First-principles data

Within r²SCAN, an O atom (bonded to 1 In, 1 Ga and 1 Zn; 3.73 Å from the defect) at an O vacancy (charge +2; the missing O was bonded to 1 Ga and 2 Zn; nearest metals Zn at 2.0 Å, Zn at 2.0 Å, Ga at 2.6 Å, Ga at 2.9 Å and In at 3.7 Å) in am-InGaZnO4 (remark: such values missed their lab check; a learned potential made the glass; includes a lasting rearrangement of the glass) is found to have a quadrupole coupling C_Q of ¹⁷O of 5.09 MHz and a field-gradient asymmetry η of 0.06.